First-principles data

HfC in Fm-3m (in shear on (001) along [110], other stresses relaxed) was studied in DFT-r2SCAN, where its elastic strain energy per atom at a shear strain of 1.4% equals 1.4 meV per atom, its elastic strain energy per atom at a shear strain of 3.5% equals 8.9 meV per atom, its elastic strain energy per atom at a shear strain of 7% equals 35.7 meV per atom, its elastic strain energy per atom at a shear strain of 10.5% equals 79.4 meV per atom, its elastic strain energy per atom at a shear strain of 14% equals 138.9 meV per atom and its elastic strain energy per atom at a shear strain of 17.5% equals 212.2 meV per atom.
Within r2SCAN+rVV10, MoS2 (molybdenum disulfide) in P63/mmc (2H, (10-10)[-12-10] shear, all other stress components relaxed) is found to have an elastic strain energy per atom at a shear strain of 1.4% of 0.9 meV per atom, an elastic strain energy per atom at a shear strain of 3.5% of 5.9 meV per atom, an elastic strain energy per atom at a shear strain of 7% of 23.1 meV per atom, an elastic strain energy per atom at a shear strain of 10.5% of 50.4 meV per atom and an elastic strain energy per atom at a shear strain of 14% of 85.8 meV per atom.
BaTiO3 (barium titanate) in P4mm (tetragonal perovskite structure, tensile loading in the [111] direction, all other stress components relaxed) was studied in DFT-r2SCAN (remark: in r2SCAN the structure is unstable, or nearly so, even before it's strained; the structure may change to another form before the highest stress), where its energy relative to the unstrained structure at 8.4% tensile strain equals 43.5 meV per atom, its energy relative to the unstrained structure at 8.8% tensile strain equals 46.6 meV per atom, its energy relative to the unstrained structure at 10% tensile strain equals 58.9 meV per atom, its energy relative to the unstrained structure at 11.2% tensile strain equals 71.7 meV per atom, its energy relative to the unstrained structure at 11.9% tensile strain equals 78.1 meV per atom and its energy relative to the unstrained structure at 12.5% tensile strain equals 84.7 meV per atom.
Within DFT-r2SCAN, TaN (tantalum nitride) in P-62m (ε polymorph, slip plane (01-10), shear direction [0001], all other stresses zero) (remark: past the first instability in r2SCAN) is found to have an elastic strain energy per atom at a shear strain of 21% of 271.2 meV per atom, an elastic strain energy per atom at a shear strain of 24.5% of 348.9 meV per atom, an elastic strain energy per atom at a shear strain of 28% of 426.6 meV per atom and an elastic strain energy per atom at a shear strain of 31.5% of 501.6 meV per atom.
Within DFT-r2SCAN, an ordered alloy formed by replacing 1 out of every 16 W atoms with Hf in W (tungsten) in Im-3m (W15Hf cell in Pm-3m, no net charge, uniaxial-stress tension in [100], other stress components zero) is found to have an energy relative to the unstrained structure at 15% tensile strain of 299.3 meV per atom, an energy relative to the unstrained structure at 17.5% tensile strain of 371.1 meV per atom and an energy relative to the unstrained structure at 20% tensile strain of 439.8 meV per atom.
Within DFT-r2SCAN, InAs (indium arsenide) in F-43m (under hydrostatic tension) is found to have an elastic strain energy per atom at an average linear strain of 12% of 433.6 meV per atom, an elastic strain energy per atom at an average linear strain of 14% of 551.7 meV per atom, an elastic strain energy per atom at an average linear strain of 16% of 674.4 meV per atom and an elastic strain energy per atom at an average linear strain of 18% of 799.7 meV per atom.
Within DFT-r2SCAN, ZrO2 (zirconia) in P21/c (baddeleyite cell with a < b < c and β = 99°, tensile strain along [100] under uniaxial-stress conditions) is found to have an energy relative to the unstrained structure at 11.2% tensile strain of 102.3 meV per atom, an energy relative to the unstrained structure at 11.9% tensile strain of 113.2 meV per atom and an energy relative to the unstrained structure at 12.2% tensile strain of 118.7 meV per atom.
Within DFT-r2SCAN, an ordered alloy formed by replacing 1 out of every 16 Mo atoms with Ge in Mo (molybdenum) in Im-3m (Mo15Ge cell in Pm-3m, no net charge, uniaxial-stress tension in [100], other stress components zero) is found to have an energy relative to the unstrained structure at 15% tensile strain of 242.0 meV per atom and an energy relative to the unstrained structure at 17.5% tensile strain of 293.8 meV per atom.
Within DFT-r2SCAN, an ordered alloy formed by replacing 1 out of every 8 Ge atoms with Sn in Ge (germanium) in Fd-3m (charge-neutral Ge7Sn cell with P-43m symmetry, sheared on the (111) plane in the [11-2] direction, remaining stresses relaxed to zero) is found to have an elastic strain energy per atom at a shear strain of 21% of 103.5 meV per atom, an elastic strain energy per atom at a shear strain of 24.5% of 132.0 meV per atom, an elastic strain energy per atom at a shear strain of 28% of 160.6 meV per atom, an elastic strain energy per atom at a shear strain of 31.5% of 189.3 meV per atom and an elastic strain energy per atom at a shear strain of 35% of 217.8 meV per atom.
CoAl (cobalt aluminide) in Pm-3m (under uniaxial tension along [110], all other stress components relaxed) was studied in DFT-r2SCAN (remark: run without spin, though a magnetic state lies lower at the highest stress; past the first instability in r2SCAN), where its energy relative to the unstrained structure at 12.5% tensile strain equals 154.5 meV per atom, its energy relative to the unstrained structure at 15% tensile strain equals 211.1 meV per atom, its energy relative to the unstrained structure at 17.5% tensile strain equals 272.1 meV per atom, its energy relative to the unstrained structure at 20% tensile strain equals 336.2 meV per atom, its energy relative to the unstrained structure at 22.5% tensile strain equals 402.1 meV per atom and its energy relative to the unstrained structure at 25% tensile strain equals 468.5 meV per atom.
VSi2 (vanadium disilicide) in P6222 (C40-type, [10-10] tensile loading, transverse and shear stresses relaxed) was studied in DFT-r2SCAN, where its energy relative to the unstrained structure at 15% tensile strain equals 203.4 meV per atom, its energy relative to the unstrained structure at 17.5% tensile strain equals 252.9 meV per atom and its energy relative to the unstrained structure at 20% tensile strain equals 299.2 meV per atom.
Within DFT-r2SCAN, Os (osmium) in P63/mmc ((0001)[2-1-10] shear loading, all other σij = 0) is found to have an elastic strain energy per atom at a shear strain of 1.4% of 2.4 meV per atom, an elastic strain energy per atom at a shear strain of 3.5% of 14.7 meV per atom and an elastic strain energy per atom at a shear strain of 7% of 57.2 meV per atom.